Formula, Space group, Method, ΔH_mix relative to GaAlTeS (P3m1) and GaAlSeS (P3m1) [meV/atom]
Ga3Al3Te2SeS3, P31m, optB88-vdW, -1.353